Calculated properties

EAM (force field) predicts that the (112̄0) facet of cobalt aluminide (#156) (6.7 Å thick film) has a surface energy of 2.5 J m⁻².
r²SCAN gives the (112̄0) facet of Ag1 Ge1 Sc1 (#187) (4.3 Å thick film) a surface energy of 1.2 J m⁻².